First-principles data

Q: What does r2SCAN+rVV10 on r2SCAN geometries give for cleavage through a sheet of Al on Co sites in the (111) plane of CoSi2 (Fm-3m) (fluorite-type structure, 2.05 Al per nm² or 1 per 4 primitive cells of the plane, neutral cell, cut between atomic planes 1.53 Å apart, with Si outermost on both sides) (remark: not checked against measurements)?
A: The change in the rigid work of separation per Al atom (from the pure crystal's) is -0.73 eV, the peak traction (in rigid separation, estimated at r2SCAN's peak opening) is 30.6 GPa and the relative change in the peak traction (from the pure crystal's, estimated at r2SCAN's peak opening) is -3.7 %.